{"formula": "Tl3Y2CrS6", "sg": "C2/m", "xc": "r2SCAN", "nearest neighbours (Cr–S) [Å]": 2.49, "nearest neighbours (Y–S) [Å]": 2.73, "nearest neighbours (Tl–S) [Å]": 3.17}
{"formula": "Ag2SiSe3", "sg": "P2_1/c", "xc": "r2SCAN", "elastic constant (C44) [GPa]": 14.5, "elastic constant (C55) [GPa]": 14.3, "elastic constant (C66) [GPa]": 12.7, "elastic constant (C15) [GPa]": 0.8, "elastic constant (C25) [GPa]": 5.4, "elastic constant (C35) [GPa]": 1.6}
{"formula": "Mn13Ge2", "sg": "P-1", "xc": "r2SCAN", "largest spin moment within a sphere [μB]": 3.78}
{"formula": "CsKO", "sg": "R3m", "xc": "r2SCAN+rVV10", "energy of formation [eV per atom]": -1.16}
{"formula": "RhSbSe", "sg": "P2_13", "xc": "r2SCAN", "calculated least direct gap [eV]": 1.21, "calculated band gap with spin-orbit coupling [eV]": 0.83}
{"formula": "Sc3Ti", "sg": "Imm2", "xc": "r2SCAN", "nearest neighbours (Sc–Sc) [Å]": 3.09, "nearest neighbours (Sc–Ti) [Å]": 3.09}
{"formula": "Rb2Na2TeSe", "sg": "P4mm", "xc": "r2SCAN+rVV10", "nearest neighbours (Na–Se) [Å]": 2.96, "nearest neighbours (Na–Te) [Å]": 3.09, "nearest neighbours (Rb–Se) [Å]": 3.50, "nearest neighbours (Rb–Te) [Å]": 3.62}
{"formula": "CsAu2AsSe4", "sg": "I222", "xc": "r2SCAN+rVV10", "mean electron mass [electron masses]": 1.00}